Computed values

Calculations on Cu3Zn7 in C2/m, No. 12 with r2SCAN yield an elastic constant (C11) of 198 GPa, an elastic constant (C12) of 103 GPa, an elastic constant (C13) of 57.3 GPa, an elastic constant (C22) of 146 GPa, an elastic constant (C23) of 109 GPa and an elastic constant (C33) of 197 GPa.